DFT results

| compound | space group | functional | electronic density of states at the Fermi level N(EF) [per eV per atom] |
|---|---|---|---|
| LaPt2Zn9 | I41/amd | DFT (r2SCAN) | 0.46 |
| Y5IrS4 | I4/mmm | DFT (r2SCAN) | 0.44 |
| FePd2Se6 | C2/m | r2SCAN+rVV10 | 0.27 |
| Ag2SnSbS4 | Pmn21 | r2SCAN+rVV10 | 0.43 |
| La5Au2Si2 | Cmce | DFT (r2SCAN) | 0.86 |
| Ba3IrO7 | P4/mbm | DFT (r2SCAN) | 0.38 |
| Sc4NiRh2Pd | R-3m | DFT (r2SCAN) | 0.56 |
| Zr2Ni12P7 | P-6 | DFT (r2SCAN) | 0.35 |